First-principles data

We ran PBEsol+U on Cu2InGaO4 in P-3m1 (+2.4% uniaxial strain along [1-100]) and found that its average electron effective mass is 0.40 m0. When a sheet of MoWS4 (+1.5% uniaxial strain in its plane, at right angles to a shortest lattice vector) is calculated with DFT-PBE, the average electron effective mass is 0.38 m0. We ran DFT-PBEsol on ordered PbS0.25Se0.25Te0.5 in Pm (pressure: 0.5 GPa) (remark: doubtful) and found that its average electron effective mass is 0.47 m0. When Al3P2As in P3m1 is calculated with DFT-PBE, the average electron effective mass is 0.33 m0. We ran DFT-PBEsol on Al6PAs2Sb3 in Pm and found that its average electron effective mass is 0.17 m0. When In2Ga4ScAlSe12 in P1 is calculated with RPBE, the average electron effective mass is 0.18 m0. When BiF3 in Pm-3m is calculated with PW91, the average electron effective mass is 0.44 m0. When Mg5ZnS6 in C2/m (ε_[100] = -2%, uniaxial) is calculated with DFT-PBEsol, the average electron effective mass is 0.38 m0. When YSc2Al2N5 in Cm is calculated with DFT-PBE, the average electron effective mass is 0.33 m0. When Ba3HfTi2O9 in Amm2 is calculated with DFT-PBEsol, the average electron effective mass is 0.80 m0. We ran DFT-PBE on Cd2SSe in P-4m2 and found that its average electron effective mass is 0.08 m0. We ran DFT-PBE on ordered Al0.625In0.125Ga0.25Sb0.25As0.75 in Pm (+2% uniaxial deformation along [010], cell otherwise fixed) and found that its average electron effective mass is 0.06 m0. When Si2As2O in Cmc21 (-2.25% biaxial strain parallel to (100)) is calculated with DFT-PBEsol, the average electron effective mass is 0.36 m0. We ran DFT-PBEsol on Ag2TaNbO6 in C2 and found that its average electron effective mass is 0.72 m0. We ran DFT-PBE on MgCl2 in P42/mnm and found that its average electron effective mass is 0.37 m0. When PbLaScO4 in I4mm (ε_[001] = +3%, uniaxial) is calculated with DFT-PBEsol, the average electron effective mass is 0.42 m0. We ran DFT-PBEsol on ordered Cd0.5Zn0.5C2N2S2 in I-4 and found that its average electron effective mass is 2.48 m0. When SnGe3Se4 in Pm (+3% biaxial strain in the (001) plane, other dimensions held) is calculated with DFT (LDA), the average electron effective mass is 0.26 m0. When Ba2SnTiO6 in P4mm is calculated with GLLB-SC, the average electron effective mass is 0.54 m0. When ScAlP2 in P3m1 (on the lattice of GaAlP2) is calculated with DFT-PBEsol, the average electron effective mass is 0.68 m0. When ordered CsPbCl1.5Br1.5 in P-4m2 (+2% biaxial strain parallel to (001)) is calculated with DFT-PBE, the average electron effective mass is 0.27 m0. When SrCdHf2O6 in Fm-3m is calculated with SCAN (remark: doubtful: the gap is so narrow that the bands may be inverted), the average electron effective mass is 0.19 m0. When NaLaZr2O6 in I-42m is calculated with DFT-PBE (remark: doubtful), the average electron effective mass is 1.34 m0. When SrPbHf2O6 in P4/mmm is calculated with vdW-DF-cx (remark: doubtful), the average electron effective mass is 0.84 m0.